LuAlB4 (space group Pbam) | r2SCAN | interband ε2 (0.5 eV): 79 | interband ε2 (0.75 eV): 45 | interband ε2 (1 eV): 25 | interband ε2 (1.25 eV): 18 | interband ε2 (1.5 eV): 14 | interband ε2 (2 eV): 9.6
LaOs2Si2 (space group I4/mmm) | r2SCAN | interband ε2 (0.5 eV): 35 | interband ε2 (0.75 eV): 33 | interband ε2 (1 eV): 22 | interband ε2 (1.25 eV): 12 | interband ε2 (1.5 eV): 11 | interband ε2 (2 eV): 8.9
CoSnS (space group Pmn2_1) | r2SCAN | interband ε2 (0.5 eV): 9.5 | interband ε2 (0.75 eV): 11 | interband ε2 (1 eV): 12 | interband ε2 (1.25 eV): 17 | interband ε2 (1.5 eV): 22 | interband ε2 (2 eV): 21
La2SbP (space group R-3m) | r2SCAN+rVV10 | interband ε2 (0.5 eV): 8.8 | interband ε2 (0.75 eV): 12 | interband ε2 (1 eV): 11 | interband ε2 (1.25 eV): 11 | interband ε2 (1.5 eV): 10 | interband ε2 (2 eV): 7.6
Sm2Te5 (space group Cmcm) | r2SCAN+rVV10 | interband ε2 (0.5 eV): 25 | interband ε2 (0.75 eV): 14 | interband ε2 (1 eV): 6.6 | interband ε2 (1.25 eV): 4.5 | interband ε2 (1.5 eV): 3.5 | interband ε2 (2 eV): 2.8
SnAs3 (space group Pmm2) | r2SCAN | interband ε2 (0.5 eV): 30 | interband ε2 (0.75 eV): 14 | interband ε2 (1 eV): 13 | interband ε2 (1.25 eV): 20 | interband ε2 (1.5 eV): 31 | interband ε2 (2 eV): 29
Ca3Pd2Ge3 (space group Cmcm) | r2SCAN | interband ε2 (0.5 eV): 42 | interband ε2 (0.75 eV): 30 | interband ε2 (1 eV): 30 | interband ε2 (1.25 eV): 17 | interband ε2 (1.5 eV): 11 | interband ε2 (2 eV): 14
MoRh2 (space group Pnma) | r2SCAN | interband ε2 (0.5 eV): 118 | interband ε2 (0.75 eV): 78 | interband ε2 (1 eV): 55 | interband ε2 (1.25 eV): 52 | interband ε2 (1.5 eV): 55 | interband ε2 (2 eV): 51
Ca4IrO6 (space group R-3c) | r2SCAN | interband ε2 (3 eV): 0.82 | interband ε2 (5 eV): 0.96
Y4Ni3Ge8 (space group Pmm2) | r2SCAN | interband ε2 (3 eV): 14 | interband ε2 (5 eV): 10
BaIr (space group P6_3/mmc) | r2SCAN | interband ε2 (3 eV): 6.7 | interband ε2 (5 eV): 8.0
Th2Pd2In (space group P4/mbm) | r2SCAN | interband ε2 (0.5 eV): 65 | interband ε2 (0.75 eV): 48 | interband ε2 (1 eV): 42 | interband ε2 (1.25 eV): 30 | interband ε2 (1.5 eV): 27 | interband ε2 (2 eV): 19
Ta4AlP (space group P4/mcc) | r2SCAN | interband ε2 (3 eV): 18 | interband ε2 (5 eV): 11
SrCaRh4 (space group F-43m) | r2SCAN | interband ε2 (0.5 eV): 61 | interband ε2 (0.75 eV): 49 | interband ε2 (1 eV): 62 | interband ε2 (1.25 eV): 51 | interband ε2 (1.5 eV): 38 | interband ε2 (2 eV): 18
Mo5SiB2 (space group I4/mcm) | r2SCAN | interband ε2 (0.5 eV): 151 | interband ε2 (0.75 eV): 80 | interband ε2 (1 eV): 60 | interband ε2 (1.25 eV): 37 | interband ε2 (1.5 eV): 26 | interband ε2 (2 eV): 15
Zr4Zn3Al (space group P4/mmm) | r2SCAN | interband ε2 (0.5 eV): 60 | interband ε2 (0.75 eV): 43 | interband ε2 (1 eV): 31 | interband ε2 (1.25 eV): 25 | interband ε2 (1.5 eV): 26 | interband ε2 (2 eV): 18
CaIn6Sn (space group P4/mmm) | r2SCAN | interband ε2 (0.5 eV): 151 | interband ε2 (0.75 eV): 93 | interband ε2 (1 eV): 77 | interband ε2 (1.25 eV): 58 | interband ε2 (1.5 eV): 37 | interband ε2 (2 eV): 20
Ta2ZnAl3 (space group P6_3/mmc) | r2SCAN | interband ε2 (3 eV): 18 | interband ε2 (5 eV): 11
Y4SiSbSe2 (space group P2/m) | r2SCAN+rVV10 | interband ε2 (0.5 eV): 1.3 | interband ε2 (0.75 eV): 0.34 | interband ε2 (1 eV): 1.4 | interband ε2 (1.25 eV): 4.9 | interband ε2 (1.5 eV): 7.5 | interband ε2 (2 eV): 9.5
La3Ir2Sn4 (space group C2/m) | r2SCAN | interband ε2 (0.5 eV): 42 | interband ε2 (0.75 eV): 33 | interband ε2 (1 eV): 26 | interband ε2 (1.25 eV): 23 | interband ε2 (1.5 eV): 20 | interband ε2 (2 eV): 16
Ca4Al5 (space group P6_3/mmc) | r2SCAN | interband ε2 (3 eV): 11 | interband ε2 (5 eV): 5.0
VCo2Zn (space group Fm-3m) | r2SCAN | interband ε2 (3 eV): 22 | interband ε2 (5 eV): 7.0
Ni6ZnAl (space group P4/mmm) | r2SCAN | interband ε2 (3 eV): 9.3 | interband ε2 (5 eV): 7.4
Ca2Pt2Sn3 (space group C2/m) | r2SCAN | interband ε2 (0.5 eV): 48 | interband ε2 (0.75 eV): 45 | interband ε2 (1 eV): 34 | interband ε2 (1.25 eV): 26 | interband ε2 (1.5 eV): 24 | interband ε2 (2 eV): 16
La3N2Cl (space group P6_3/mmc) | r2SCAN | interband ε2 (0.5 eV): 12 | interband ε2 (0.75 eV): 19 | interband ε2 (1 eV): 20 | interband ε2 (1.25 eV): 17 | interband ε2 (1.5 eV): 7.7 | interband ε2 (2 eV): 2.2
Ba2Au4SnSb3 (space group P-4m2) | r2SCAN+rVV10 | interband ε2 (3 eV): 13 | interband ε2 (5 eV): 7.0
BaAgSn (space group P63/mmc) | r2SCAN | interband ε2 (3 eV): 3.9 | interband ε2 (5 eV): 5.2
ZrPdPtAu (space group I-4m2) | r2SCAN | interband ε2 (0.5 eV): 0.59 | interband ε2 (0.75 eV): 5.0 | interband ε2 (1 eV): 7.6 | interband ε2 (1.25 eV): 10 | interband ε2 (1.5 eV): 16 | interband ε2 (2 eV): 26
Nb6NiSn2 (space group P-62m) | r2SCAN | interband ε2 (3 eV): 20 | interband ε2 (5 eV): 9.7
TaNbRh2 (space group P4/mmm) | r2SCAN | interband ε2 (3 eV): 19 | interband ε2 (5 eV): 13
Sr2PdPtSn4 (space group Amm2) | r2SCAN | interband ε2 (3 eV): 14 | interband ε2 (5 eV): 5.6
Ta2Co (space group I4/mcm) | r2SCAN | interband ε2 (0.5 eV): 89 | interband ε2 (0.75 eV): 63 | interband ε2 (1 eV): 45 | interband ε2 (1.25 eV): 43 | interband ε2 (1.5 eV): 41 | interband ε2 (2 eV): 27